TiTaMo2 (space group No. 216) / PBEsol / density of states within about 0.2 eV of the Fermi energy: 1.066 states/eV per atom / average Fermi velocity: 5.323 10⁵ m/s / VRH shear modulus G: 67.72 GPa / aggregate Young's modulus Y (VRH): 184.1 GPa / elastic stiffness c11: 330.4 GPa / elastic stiffness c12: 161.1 GPa
Fe2CrCSn (space group No. 123), uniaxial strain ε = -1.5% along [001] / LDA (remark: doubtful: the cells may be in different spin or electronic states, so their differences needn't come from the stated change) / density of states within about 0.2 eV of the Fermi energy: 0.753 states/eV per atom / spin polarization ratio near the Fermi energy: -46.02 % / maximum atom-resolved spin moment: 1.773 Bohr magnetons